Computed values

At the r2SCAN+rVV10 level, Fr3InP2 (Ibam) shows a nearest-neighbour In–P distance of 2.66 Å, a nearest-neighbour Fr–P distance of 3.53 Å and a distance between nearest francium atoms of 3.57 Å.
According to r2SCAN, K2TiO3 (Cmcm) has an electron effective mass along the c axis of 1.1 mₑ, a conduction-band effective mass along a of 3.3 mₑ and an electron effective mass along b of 6.3 mₑ.
At the r2SCAN level, Mg3Ir4Si (I4/mmm) shows an average atomic basin volume of magnesium from Bader analysis of 4.6 Å^3, an average atomic basin volume of iridium from Bader analysis of 22.1 Å^3 and an average atomic basin volume of silicon from Bader analysis of 9.7 Å^3.
According to r2SCAN+rVV10, PaOBrCl (R3m) has a net magnetic moment μ of 0.25 μB per atom.